{"formula": "α-cristobalite SiO2(101) with 4.9 single silanols per nm²", "case": "C atom (in C8H13HfO; bonded to 3 H and C) of the adsorbed product of the step O-H* + Hf(MeCp)2Me(OMe) → O-Hf(MeCp)Me(OMe)* + MeCpH, coverage 0.61 per nm²", "xc": "r²SCAN ΔSCF on r²SCAN+rVV10 geometries", "remark": "not checked against measurements; the product may have lower forms", "core-level C 1s binding-energy shift (relative to C bonded to 3 H and C in gaseous Hf(MeCp)2Me(OMe)) [eV]": 0.36}
{"formula": "aqueous conversion of [Co(C2H6NO)(H2O)4]²⁺ (octahedral, singlet, ligand bound by 1 alcohol O and 1 amine N) to [Co(C2H7NO)(OH)(H2O)3]²⁺ (octahedral, singlet, ligand bound by 1 alcohol OH and 1 amine N, protonated at coordinated alcohol O)", "case": "balanced by liquid water; ligand, in any protonation state: ethanolamine", "xc": "r²SCAN-D4/SMD//B3LYP-D4 with no outer waters", "remark": "not checked against measurements", "standard Gibbs energy difference (products − reactants) at 25 °C [kJ/mol]": 6.8}
{"formula": "the reaction Sc(Me-amd)Cp2* → Sc(Me-amd)(Cp)* + (Cp)* on Al/Sc-terminated Al3Sc(111) precovered with 6.9 CH3 per nm²", "case": "2.03 nm² cell, Me-amd: N,N'-dimethylacetamidinate", "xc": "r²SCAN+rVV10//rev-vdW-DF2", "remark": "the same calculation in rev-vdW-DF2 missed its lab check on clean surfaces' barriers; only an estimate, as no saddle converged", "activation energy (Ea) relative to the adsorbed reactant state [eV]": 1.96, "transition-state energy relative to the gas-phase reactant [eV]": 1.24}
{"formula": "pristine GaN (10-10) facet", "case": "C atom (bonded to H, 2 C and Co; one of 5 alike) of intact adsorbed CoCp(CO)2, surface coverage 1.01 nm⁻²", "xc": "r²SCAN+rVV10", "length of the C–H bond [Å]": 1.08, "smallest bonded C–C distance [Å]": 1.42, "longest C–C bond [Å]": 1.43, "length of the C–Co bond [Å]": 2.09, "height z (z = 0 at the top heavy atom of the adsorbate-free surface) [Å]": 3.8}
{"formula": "c-elemental silicon", "case": "Li–Au defect pair (Li_i–Au_Si), spin magnetic moments of 2 and 1 μB in charge states 0 and -1, respectively", "xc": "r²SCAN + one-dimensional multiphonon theory with HSE06 coupling", "remark": "the spin is unsure; from an extrapolated curve; other routes probably dominate; such values missed their lab check badly, and real capture can be far faster", "hole trapping cross-section at 300 K, direct multiphonon mechanism, trap charge -1 before capture [cm²]": 4.3e-22}
{"formula": "migration of atomic fluorine out toward the stepped (321) face of molybdenum", "case": "10.8 F/nm² adlayer (6 per cell), initial state: weakest-bound atom at its most stable site up to 2.15 Å deep, final state: at its most stable surface site, others adsorbed throughout", "xc": "BEEF-vdW + harmonic transition-state theory on rescaled rev-vdW-DF2 geometries and vibrations", "remark": "not checked against measurements; a lower route may have been missed", "decadic logarithm of the 200 °C rate coefficient in s⁻¹": 9.8, "decadic logarithm of the 300 °C rate coefficient in s⁻¹": 10.3, "decadic logarithm of the 400 °C rate coefficient in s⁻¹": 10.7}
{"formula": "TaC", "sg": "Fm-3m", "case": "free-standing 0.62 nm diameter [100] nanowire, 12 atoms per repeat, as Ta6C6", "xc": "PBEsol on rescaled r²SCAN geometries", "remark": "this method missed its lab check on elements' work functions", "WF [eV]": 3.46}
{"formula": "Ti-doped InAs (F-43m, 5.6×10²⁰ cm⁻³, 3.12% of In sites substituted)", "case": "neutral dopants in periodic images, cell of undoped host at r2SCAN+rVV10, -42m, no SOC", "xc": "TASK on r²SCAN geometries", "remark": "not checked against measurements; another form is close in energy, and other methods may prefer it", "magnetic moment per dopant atom [μ_B]": 1, "local magnetic moment of Ti [μ_B]": 1.00, "spin magnetic moment on the atoms coordinating Ti [μ_B]": -0.15}
{"formula": "the reaction Ru(CO)4* → Ru(CO)3* + CO* on Ru/Si-terminated CsCl-type RuSi(110) precovered with 10.3 H per nm²", "case": "0.97 nm² cell", "xc": "RPBE//rev-vdW-DF2", "remark": "the layer rearranges into a higher form than its reference, and a lower one may exist; only an estimate, as no saddle converged", "transition-state energy relative to the gas-phase reactant [eV]": -1.25}
{"formula": "reaction Al(N(CH3)2)2I* → Al(N(CH3)2)I* + N(CH3)2* on Al-terminated D023-ZrAl3(110)", "xc": "harmonic transition-state theory on rev-vdW-DF2", "remark": "this method missed its lab check on barriers", "log10 kf(200 °C) in s⁻¹": 6.7, "log10 kf(300 °C) in s⁻¹": 7.8, "log10 kf(400 °C) in s⁻¹": 8.7, "log10(k_rev/s⁻¹) at 300 °C, per site at unit coverages": 3.6, "log10 of the reactive uptake coefficient per gas-surface collision at T = 300 °C": 0.0}
{"formula": "the gas-phase ion-pair formation e⁻ + HfCl(NMe2)2 → HfCl(NMe2)⁻ + NMe2⁺ (rearranged) + e⁻", "xc": "r²SCAN-D4//ωB97X-D3(BJ)", "remark": "not checked against measurements", "thermodynamic energy threshold E_thr at 0 K [eV]": 9.35}
{"formula": "tetragonal hafnium(IV) silicate", "sg": "I4_1/amd", "case": "vacancy–P defect pair (V_Hf–P_Si), q = -1", "xc": "r2SCAN", "remark": "such values missed their lab check, which had only other elements; the frozen core may make Hf's shifts 10 to 20% too large", "ΔEB(Hf 4f) w.r.t. perfect bulk (initial-state approx., 1 atom, 2.7 Å from defect center) [eV]": -0.53, "ΔEB(Hf 4f) w.r.t. perfect bulk (initial-state approx., 1 atom, 3.7 Å from defect center) [eV]": -0.95, "ΔEB(Hf 4f) w.r.t. perfect bulk (initial-state approx., 1 atom, 4.1 Å from defect center) [eV]": 0.01, "ΔEB(Hf 4f) w.r.t. perfect bulk (initial-state approx., 1 atom, 5.5 Å from defect center) [eV]": -0.58}
{"formula": "Nd/Al co-doped SrTiO3 perovskite (2 Nd replacing Sr and 2 Al replacing Ti per 8 f.u.)", "case": "Cm (No. 8), one SQS, σij = 0", "xc": "r²SCAN+rVV10", "remark": "not checked against measurements", "mean neodymium–ligand distance [Å]": 2.599, "minimum Nd bond distance d_min [Å]": 2.455, "effective coordination number (ECoN) of Nd": 10.3, "largest neodymium shift from the ideal position [Å]": 0.19, "mean strontium–ligand distance [Å]": 2.697, "minimum Sr bond distance d_min [Å]": 2.509}
{"formula": "amorphous Ga-Zn oxide (Ga:Zn = 1:2)", "case": "O atom (bonded to 1 Ga and 2 Zn; 3.66 Å from the defect) at an O vacancy (charge 0; the missing O was bonded to 2 Ga and 1 Zn; nearest metals Zn at 1.5 Å, Ga at 1.9 Å, Ga at 2.4 Å, Zn at 3.2 Å and Zn at 3.4 Å)", "xc": "r2SCAN", "remark": "such values missed their lab check; a learned potential made the glass", "C_Q(¹⁷O) [MHz]": 5.34, "electric-field-gradient (EFG) asymmetry η": 0.54}
{"formula": "clean β-Mo2N (001) surface", "case": "ordered monolayer of the carboxylic acid C13H26O2 (R-COOH → RCOO* + ½ H2, R = dodecyl), surface density 5.54 molecules per nm², 1 in each cell", "xc": "r²SCAN+rVV10 on rev-vdW-DF2 geometries", "remark": "not checked against measurements; r2SCAN+rVV10's magnetism here may be an artefact", "work function of the bare surface [eV]": 3.81}
{"formula": "the aqueous cleavage of the Si-O bond of Si(CH3)(OH)2-OSiH3 (a cluster model of a low-k organosilicate) by acid hydrolysis with H3O⁺", "case": "no further explicit waters, etchant at 1 mol/L, associative path", "xc": "ωB97M-V/SMD//B3LYP-D4", "remark": "this method missed its lab check; with so few waters the separated reactants lie too high, so the etchant seems too reactive", "reactant complex (RC) electronic energy relative to infinitely separated reactants [kJ/mol]": -41.0, "electronic energy of the first transition state (Si-O bond formation) relative to the separated reactants [kJ/mol]": 28.8, "adduct-intermediate electronic energy measured from the reactants at infinite separation [kJ/mol]": 4.1, "electronic energy of TS2 (Si-O bond cleavage) relative to the separated reactants [kJ/mol]": 14.5, "Eel(product complex) − Eel(separated reactants) [kJ/mol]": -3.8}